We ran ωB97M-V//r²SCAN+rVV10 on HCOOH adsorbed at the fluorinated (0001) face of α-Al2O3, 15.3 bridging F per square nanometre (undissociated, 0.73 molecules/nm²) (remark: not checked against measurements) and found that its electronic adsorption energy ΔE_ads, exothermic negative is -0.27 eV.
We ran r²SCAN+rVV10 on trisilylamine adsorbed on bare rutile SnO2(110) (coverage 0.78 per nm², intact) (remark: not checked against measurements; depends on the slab's thickness; at best metastable, as a reacted form is lower in r2SCAN+rVV10) and found that its electronic adsorption energy ΔE_ads, exothermic negative is -1.77 eV.
We ran RPBE-D3//r²SCAN+rVV10 on MgCp2 adsorbed on α-cristobalite SiO2(101) with 4.9 Si-CH3 per nm² (undissociated, 0.61 molecules/nm²) (remark: not checked against measurements) and found that its electronic adsorption energy ΔE_ads, exothermic negative is -0.49 eV.
We ran RPBE-D3//r²SCAN+rVV10 on atomic N adsorbed on Si(110), with one H on each top Si atom (coverage 0.80 per nm²) (remark: not checked against measurements; at best metastable, as a reacted form is lower in r2SCAN+rVV10; a bond of the surface opens) and found that its electronic adsorption energy ΔE_ads, exothermic negative is -3.99 eV and its E_ads (vs. ½ N2) is 1.06 eV.
When SiClF3/RhSi(011) (MnP-type, Si-terminated, axes b < a < c) is calculated with rev-vdW-DF2 (remark: this method missed its lab check), the adsorbate binding energy (negative = attractive) is -0.30 eV and the formation energy ΔE_f with respect to gaseous HF, SiH4, HCl and H2 is -4.94 eV.
We ran HSE06-D3//r²SCAN+rVV10 on adsorbed HCHO on a bare monoclinic HfO2 (-111) surface (undissociated, 0.76 molecules/nm²) (remark: a bond of the surface opens) and found that its electronic adsorption energy ΔE_ads, exothermic negative is -1.96 eV.
We ran vdW-DF2 on HexSH adsorbed on TiN(111), with a full layer of NH in the places of the next N (undissociated, 0.68 molecules/nm²) (remark: not checked against measurements; an idealized termination) and found that its electronic adsorption energy ΔE_ads, exothermic negative is -0.63 eV.
We ran RPBE//rev-vdW-DF2 on Si2H6* on Rh(111) at an acac precoverage of 1.3 nm⁻² (1.57 nm² cell, acac: acetylacetonate) (remark: the same calculation in rev-vdW-DF2 missed its lab check on clean surfaces; an adsorbed state may be short-lived; only a state on top of the layer, and a chemisorbed one may have been missed; it may split as it lands) and found that its adsorbate binding energy (negative = attractive) is 0.17 eV.